DFT results

compound & symmetry & system & functional & remark & additional thermal resistivity at 300 K [m K/kW] \\
\hline
beta-Si3N4 & P63/m & Zn on Si's site, charge -2, no free-carrier scattering, 1e20 defects/cm³, averaged over directions & HSE06 (partly with r2SCAN force constants) + T-matrix and Boltzmann transport & the same calculation in r2SCAN missed its lab check on dopants that give free carriers; the defect's scattering is probably a little low; may not be converged in the phonon mesh; this method makes the pure crystal's conductivity far too high & 8.0 \\